r2SCAN meta-GGA run on orthorhombic Na₂C₂ (Immm, #71) finished: EFG Vzz (Na) = -0.35 ×10²¹ V/m², (Vxx − Vyy)/Vzz at the Na site = 0.34, Na quadrupolar coupling constant CQ (absolute value) = 0.883 MHz, highest NQR transition frequency for Na = 0.450 MHz, EFG Vzz (C) = -6.70 ×10²¹ V/m², (Vxx − Vyy)/Vzz at the C site = 0.02
r2SCAN+rVV10 run on monoclinic C₇H₆N₄Zn (C2/c, #15) finished: electron effective mass m* along a direction tilted 18° from the reciprocal axis a* = 2.2 m₀, electron mass parallel to the b-axis = 2.5 m₀, electron mass 18° off the c-axis = 3.4 m₀
r2SCAN meta-GGA run on rhombohedral B₁₃N₂ finished: mean atoms-in-molecules (AIM) basin volume for B = 6.4 Å3, mean atoms-in-molecules (AIM) basin volume for N = 12.0 Å3
r2SCAN+rVV10 run on Cs4CaCd3Br12 (Im-3m) finished: shortest Cd–Br distance = 2.72 Å, shortest Ca–Br distance = 2.82 Å, shortest Cs–Br distance = 3.91 Å
r2SCAN+rVV10 run on monoclinic GaCeCsSe₄ (P2₁/m, #11) finished: calculated minimum vertical gap between the valence and conduction bands = 0.29 eV
r2SCAN meta-GGA run on Ni2NbAl (P63/mmc) finished: elastic constant C11 = 329 GPa, elastic constant C12 = 131 GPa, elastic constant C13 = 118 GPa, elastic constant C33 = 371 GPa, elastic constant C44 = 76.7 GPa
r2SCAN meta-GGA run on rhombohedral La₈C₃NCl₄ (R-3m, #166) finished: EFG Vzz (C) = 0.58 ×10²¹ V/m², (Vxx − Vyy)/Vzz at the C site = 0.11, EFG Vzz (N) = 0.44 ×10²¹ V/m², (Vxx − Vyy)/Vzz at the N site = 0.00, N quadrupolar coupling constant CQ (absolute value) = 0.217 MHz, highest NQR transition frequency for N = 0.163 MHz
r2SCAN+rVV10 run on C2HCsN8 (Pc) finished: density-of-states mass of conduction electrons = 6.7 m₀, effective conduction band density of states (300 K) = 4.3e+20 cm⁻³, energy separation to the next conduction band = 0.00 eV, hole effective mass = 12 m₀, valence-band density-of-states effective mass = 13 m₀, hole effective density of states (Nv) at 300 K = 1.1e+21 cm⁻³
r2SCAN+rVV10 shifted to the HSE06 gap run on SrCaCdAsP (Cmc21) finished: refractive index at 589 nm for light polarized along a = 3.50, refractive index n along [010] at λ = 589 nm = 3.60, refractive index along the c axis at 589 nm = 3.33
r2SCAN meta-GGA run on tetragonal FeMn₂Cr (P4/mmm, #123) finished: interband contribution to ε2 at 3 eV = 23, interband contribution to ε2 at 5 eV = 8.9
r2SCAN meta-GGA run on hexagonal CoZr₆P₂ (P-62m, #189) finished: E_f = -0.84 eV atom⁻¹
r2SCAN meta-GGA run on tetragonal Rh₂La₂AsPO₂ (P4mm, #99) finished: shortest Rh–P distance = 2.33 Å, shortest La–O distance = 2.37 Å, shortest Rh–As distance = 2.46 Å
r2SCAN meta-GGA run on rhombohedral Ru₃HfBa₄O₁₂ (R-3m, #166) finished: maximum sphere-projected spin moment = 1.12 Bohr magnetons
r2SCAN meta-GGA run on tetragonal Pd₅MgYSi₂ (P4/mmm, #123) finished: E_f = -0.76 eV atom⁻¹
r2SCAN+rVV10 run on tetragonal Ba₄SbSe₂ (I4₁/amd, #141), Sb-121 Moessbauer spectrometry finished: chemical isomer shift of antimony with respect to InSb = 1.13 mm/s, signed quadrupole coupling constant (QCC) of Sb = -0.95 mm/s, EFG Vzz (Sb) = 2.18 ×10²¹ V/m², (Vxx − Vyy)/Vzz at the Sb site = 0.00
r2SCAN meta-GGA run on TiNiAuAl (F-43m) finished: real part of the dielectric constant at a wavelength of 633 nm = 6.9, imaginary relative permittivity (2nk) at 633 nm = 14